Calculated properties

- alpha-cristobalite SiO2 (101) surface, single silanol coverage 4.9 /nm², reaction O-H* + SiH4 → O-SiH3* + H2 (first ligand exchange), 1.63 nm² cell: transition-state theory on r2SCAN+rVV10 (remark: this method missed its lab check on barriers) log10 of the rate of crossing the barrier in s⁻¹ (from the gas at 1 Torr, per free site, 100 °C) -15.6, log10 of the rate of crossing the barrier in s⁻¹ (from the gas at 1 Torr, per free site, 200 °C) -11.8, log10 of the rate of crossing the barrier in s⁻¹ (from the gas at 1 Torr, per free site, 300 °C) -9.4, log10 of the rate of crossing the barrier in s⁻¹ (from the gas at 1 Torr, per free site, 400 °C) -7.6, log10 of the rate constant of crossing the barrier in s⁻¹ (from the adsorbed state, 100 °C) -9.1, log10 of the rate constant of crossing the barrier in s⁻¹ (from the adsorbed state, 200 °C) -4.9
- B4 ZnO, defect pair of an O-site vacancy and a Cu substitutional on Zn (V_O–Cu_Zn), charge +2, spin 1/2, about Cs symmetry: PBEsol on HSE06 geometries net spin on all the Cu atoms 0.52 electrons, net spin on all the O atoms 0.42 electrons, net spin on all the Zn atoms 0.06 electrons
- beta-Si3N4 [P6_3/m], C interstitial (C_i), charge 0, spin 1, about Cs symmetry, nucleus: N with 3 Si at 1.72 to 1.74 Å, 4.03 Å from the atom with the most spin, mean of 2 alike: r2SCAN on HSE06 geometries quadrupole coupling eQVzz/h of ¹⁴N -2.26 MHz, net spin on the atom (in its Voronoi cell) 0.015 electrons
- reaction AlF3⁺(g) → AlF2(g) + F⁺(g): ωB97M-V//ωB97X-D3(BJ) (remark: not checked against measurements; unsure, as CCSD(T) disagrees) dissociation energy at 0 K 9.92 eV
- scission of surface-bound CCCCC into surface-bound CCC and C2 on Ir(111): rev-vdW-DF2 C-C distance in the transition state (breaking bond) 2.20 Å, magnitude of the transition state's imaginary frequency (rigid slab) 259 cm-1, net Bader charge on the adsorbate in the transition state -1.22 e, zero-point correction to the forward barrier -0.09 eV
- loss of OH from SnO(OH)2 to give SnO(OH) in the gas phase: r2SCAN-D4//ωB97X-D3(BJ) (remark: not checked against measurements) bond dissociation energy at 0 K 2.86 eV
- the aqueous cleavage of the Si-N bond of Si(NH2)2(OH)-NHSiH3 (a cluster model of silicon nitride) by H3PO4, 3 further explicit waters, etchant at 1 mol/L, an alternative to the lowest path found, associative path: DLPNO-CCSD(T)/CBS//B3LYP-D4 plus ωB97M-V/SMD solvation (remark: this method missed its lab check; ωB97M-V's Si-N barriers are far below those from measured etch rates) Gibbs energy barrier at 25 °C (largest rise from the reactants or any minimum reached first) 70.3 kJ/mol
- free-standing (111) slab of cubic (Fm-3m) ZrO2 with 5 cation layers, with 4 H2O taken up on each face per 45 Å² cell: r2SCAN+rVV10 (remark: not checked against measurements; the film left that phase as it relaxed, and what it became depends on the search) excess stress per face along the cell's 7.18 Å edge (positive if tensile) -0.60 N/m, excess stress per face perpendicular to the cell's 7.18 Å edge (positive if tensile) -0.98 N/m, magnitude of the shear excess stress per face along the cell's 7.18 Å edge 0.34 N/m